At the DFT (LDA) level, Cl4F2GeRb2 (No. 139) (remark: doubtful) shows a mh* (harmonic average over directions) of 1.359 m_e.
At the DFT-r2SCAN level, RbNaTiO3 (Cmcm) (remark: doubtful) shows a mh* (harmonic average over directions) of 2.331 m_e.
According to HLE16, LaN6W2Y (No. 38) (remark: doubtful) has a mh* (harmonic average over directions) of 1.667 m_e.
At the DFT-PBEsol level, CaPbS2 (No. 166) shows a mh* (harmonic average over directions) of 0.312 m_e, a polycrystalline shear modulus in the Voigt-Reuss-Hill approximation of 34.99 GPa, a Hill-averaged Young's modulus of 88.04 GPa, a second-order elastic constant C11 of 101.4 GPa and a second-order elastic constant C12 of 31.88 GPa.
At the TASK level, Na2SbSe4Y (No. 10) shows a mh* (harmonic average over directions) of 0.490 m_e.
According to DFT-PBEsol, ScZnAsO (P4/nmm) has a mh* (harmonic average over directions) of 0.351 m_e, a polycrystalline shear modulus in the Voigt-Reuss-Hill approximation of 31.99 GPa, a Hill-averaged Young's modulus of 85.69 GPa, a second-order elastic constant C11 of 200.2 GPa and a second-order elastic constant C12 of 45.00 GPa.
At the WC level, HfAuAl (F-43m) (remark: doubtful) shows a mh* (harmonic average over directions) of 1.094 m_e.
At the mBJ level, C2HfSi (No. 156) shows a mh* (harmonic average over directions) of 1.423 m_e.
At the SCAN+rVV10 level, PbSnSrTe3 (No. 44) shows a mh* (harmonic average over directions) of 0.173 m_e.
At the DFT-r2SCAN level, AlIrLiTa (No. 216) shows a mh* (harmonic average over directions) of 0.299 m_e.
At the DFT-r2SCAN level, MnPtH6 (R-3) shows a mh* (harmonic average over directions) of 0.421 m_e, a highest Gamma-point phonon wavenumber of the calculated cell of 2153 cm⁻¹ and a largest single-site spin moment (m_max) of 3.999 Bohr magnetons.
According to DFT-PBEsol, LiScSTe (P3m1) has a mh* (harmonic average over directions) of 0.289 m_e, a polycrystalline shear modulus in the Voigt-Reuss-Hill approximation of 12.70 GPa, a Hill-averaged Young's modulus of 34.89 GPa, a second-order elastic constant C11 of 87.46 GPa and a second-order elastic constant C12 of 30.67 GPa.
According to EV93, RbHSe (P21/m) has a mh* (harmonic average over directions) of 1.159 m_e.
According to mBJ, HfPbSi2O8 (I-4m2) has a mh* (harmonic average over directions) of 2.959 m_e.
At the DFT-PBEsol level, RbK5P2 (P3m1) (remark: doubtful: the gap is so narrow that the bands may be inverted) shows a mh* (harmonic average over directions) of 1.572 m_e.
According to DFT-PBEsol, Mg2PbSiP4 (I-4) has a mh* (harmonic average over directions) of 0.297 m_e.
According to GAM, Be7MgS5Se3 (No. 156) has a mh* (harmonic average over directions) of 0.566 m_e.
At the r2SCAN+D4 level, CdMgSSe2Zn (No. 9) shows a mh* (harmonic average over directions) of 0.412 m_e and a mixing enthalpy with respect to Imm2 CdZn2SSe2 and Imm2 CdMg2SSe2 of 5.484 meV/atom.
According to DFT (LDA), AsPdSc (No. 216) has a mh* (harmonic average over directions) of 0.231 m_e, a polycrystalline shear modulus in the Voigt-Reuss-Hill approximation of 46.59 GPa, a Hill-averaged Young's modulus of 124.8 GPa, a second-order elastic constant C11 of 168.6 GPa and a second-order elastic constant C12 of 110.7 GPa.
According to DFT-PBEsol, Ga4O4Si (No. 82) has a mh* (harmonic average over directions) of 2.230 m_e, a polycrystalline shear modulus in the Voigt-Reuss-Hill approximation of 34.20 GPa, a Hill-averaged Young's modulus of 89.84 GPa, a second-order elastic constant C11 of 103.2 GPa and a second-order elastic constant C12 of 54.54 GPa.
According to r2SCAN+D3(BJ), Cu4S3Se3Zr2 (No. 8) has a mh* (harmonic average over directions) of 0.613 m_e and a mixing enthalpy with respect to C2/m Cu2ZrS3 and C2/m Cu2ZrSe3 of 10.33 meV/atom.
At the DFT-PBEsol level, AuNSr2 (No. 166) (remark: doubtful) shows a mh* (harmonic average over directions) of 2.048 m_e.
According to DFT-r2SCAN, Ag2GaS4Y (No. 82) has a mh* (harmonic average over directions) of 1.992 m_e.
At the DFT-r2SCAN level, ScCu3In2O6 (P-3m1) (remark: doubtful) shows a mh* (harmonic average over directions) of 4.992 m_e.
At the HSE03 level, In4AlSbP4 (Imm2) shows a mh* (harmonic average over directions) of 0.194 m_e and a mixing enthalpy with respect to Imm2 In4AlSb5 and Imm2 In4AlP5 of 27.84 meV/atom.
At the OFR2 level, BaHfLaO6Sc (No. 146) shows a mh* (harmonic average over directions) of 2.087 m_e.
At the r2SCAN+D3(BJ) level, KRb3Se4Zn2 (No. 8) (remark: doubtful) shows a mh* (harmonic average over directions) of 1.678 m_e.
According to DFT-r2SCAN, BiPb2SbSe5 (No. 8) has a mh* (harmonic average over directions) of 0.242 m_e.
At the DFT-PBEsol level, NaMgVO4 (Cmcm) shows a mh* (harmonic average over directions) of 2.666 m_e, a polycrystalline shear modulus in the Voigt-Reuss-Hill approximation of 45.35 GPa, a Hill-averaged Young's modulus of 116.9 GPa, a polycrystalline Poisson's ratio ν (Hill average) of 0.289 and a polycrystalline longitudinal elastic wave velocity vl of 6.863 km s⁻¹.
According to LAK, AuO2Sc (No. 194) ((0001) plane strained biaxially by +0.5%) has a mh* (harmonic average over directions) of 0.645 m_e.
At the DFT-r2SCAN level, lanthanum dititanate (La2Ti2O7) (No. 12) (remark: doubtful) shows a mh* (harmonic average over directions) of 1.609 m_e.
According to r2SCAN+rVV10, InS3Sb (No. 12) has a mh* (harmonic average over directions) of 0.776 m_e.